rhombohedral LaAlO<sub>3</sub>, Cu<sub>i</sub> defect, optimal growth conditions for doping, Cu at 0 eV on a chemical-potential scale where the pure element is 0 by r2SCAN with HSE06 band edges (remark: a lower state may be missing; not checked against measurements) -> defect formation energy ΔH<sub>D</sub>,q (q = +3, E<sub>F</sub> = E<sub>V</sub>) -0.51 eV, defect formation energy ΔH<sub>D</sub>,q (q = +2, E<sub>F</sub> = E<sub>V</sub>) 0.43 eV, defect formation energy ΔH<sub>D</sub>,q (q = +1, E<sub>F</sub> = E<sub>V</sub>) 2.77 eV, defect formation energy ΔH<sub>D</sub>,q (q = 0, E<sub>F</sub> = E<sub>V</sub>) 7.93 eV, formation energy (E<sub>F</sub> = E<sub>g</sub>/2) 5.43 eV
zinc-blende CdTe (F-43m), W<sub>Cd</sub> defect, chemical potentials referenced to the elemental phases by HSE06 (remark: a hybrid suits this metal reservoir poorly; not checked against measurements) -> defect formation energy ΔH<sub>D</sub>,q (q = +2, E<sub>F</sub> = E<sub>V</sub>) 2.65 eV, defect formation energy ΔH<sub>D</sub>,q (q = +1, E<sub>F</sub> = E<sub>V</sub>) 3.38 eV
HfZrO4 (P21), interstitial Au, an ordered alloy, in the growth that favours it most, with chemical potentials relative to the elements of 0 eV for Au by r2SCAN with HSE06 band edges (remark: a lower state may be missing; an unsure finite-size correction; not checked against measurements) -> defect formation energy ΔH<sub>D</sub>,q (q = +4, E<sub>F</sub> = E<sub>V</sub>) 0.36 eV
cubic BAs (F-43m), Au<sub>B</sub> defect, optimal growth conditions for doping, Au at -0.12 eV and B at -0.24 eV on a chemical-potential scale where the pure elements are 0 by r2SCAN with HSE06 band edges (remark: not converged with the cell's size; not checked against measurements) -> defect formation energy ΔH<sub>D</sub>,q (q = +2, E<sub>F</sub> = E<sub>V</sub>) 3.24 eV, defect formation energy ΔH<sub>D</sub>,q (q = +1, E<sub>F</sub> = E<sub>V</sub>) 3.22 eV, defect formation energy ΔH<sub>D</sub>,q (q = 0, E<sub>F</sub> = E<sub>V</sub>) 3.70 eV, defect formation energy ΔH<sub>D</sub>,q (q = -1, E<sub>F</sub> = E<sub>V</sub>) 4.72 eV, defect formation energy ΔH<sub>D</sub>,q (q = -2, E<sub>F</sub> = E<sub>V</sub>) 6.38 eV, formation energy (E<sub>F</sub> = E<sub>g</sub>/2) 3.70 eV
cubic Y<sub>2</sub>O<sub>3</sub>, Ni<sub>i</sub> defect, chemical potentials referenced to the elemental phases by HSE06 (remark: a lower state may be missing; a hybrid suits this metal reservoir poorly; not checked against measurements) -> defect formation energy ΔH<sub>D</sub>,q (q = -1, E<sub>F</sub> = E<sub>V</sub>) 8.10 eV, defect formation energy ΔH<sub>D</sub>,q (q = -2, E<sub>F</sub> = E<sub>V</sub>) 13.67 eV
ordered ZnSe<sub>0.25</sub>S<sub>0.75</sub> (P-43m), Pd<sub>Zn</sub> defect, ordered alloy, under the most favorable growth conditions for the defect, Δμ_Pd = -0.58 eV and Δμ_Zn = -1.5 eV relative to the elemental phases by r2SCAN with HSE06 band edges (remark: not checked against measurements) -> defect formation energy ΔH<sub>D</sub>,q (q = +1, E<sub>F</sub> = E<sub>V</sub>) 1.12 eV, defect formation energy ΔH<sub>D</sub>,q (q = 0, E<sub>F</sub> = E<sub>V</sub>) 1.76 eV, defect formation energy ΔH<sub>D</sub>,q (q = -1, E<sub>F</sub> = E<sub>V</sub>) 3.35 eV, defect formation energy ΔH<sub>D</sub>,q (q = -2, E<sub>F</sub> = E<sub>V</sub>) 5.94 eV, formation energy (E<sub>F</sub> = E<sub>g</sub>/2) 1.76 eV
ordered Mg<sub>0.5</sub>Zn<sub>0.5</sub>Se (P-4m2), Pb<sub>Zn</sub> defect, ordered alloy, under the most favorable growth conditions for the defect, Δμ_Pb = 0 eV and Δμ_Zn = -0.33 eV relative to the elemental phases by r2SCAN+rVV10 with HSE06 band edges (remark: not checked against measurements) -> defect formation energy ΔH<sub>D</sub>,q (q = +2, E<sub>F</sub> = E<sub>V</sub>) -0.39 eV, defect formation energy ΔH<sub>D</sub>,q (q = +1, E<sub>F</sub> = E<sub>V</sub>) 0.04 eV, defect formation energy ΔH<sub>D</sub>,q (q = 0, E<sub>F</sub> = E<sub>V</sub>) 1.08 eV, formation energy (E<sub>F</sub> = E<sub>g</sub>/2) 1.08 eV
ordered Sc<sub>0.125</sub>Al<sub>0.875</sub>N (Cm), Pt<sub>Sc</sub> defect, ordered compound, μ<sub>i</sub> set to the pure elements by HSE06 (remark: a hybrid suits this metal reservoir poorly; not checked against measurements) -> defect formation energy ΔH<sub>D</sub>,q (q = -1, E<sub>F</sub> = E<sub>V</sub>) 10.57 eV, defect formation energy ΔH<sub>D</sub>,q (q = -2, E<sub>F</sub> = E<sub>V</sub>) 14.27 eV, defect formation energy ΔH<sub>D</sub>,q (q = -3, E<sub>F</sub> = E<sub>V</sub>) 18.58 eV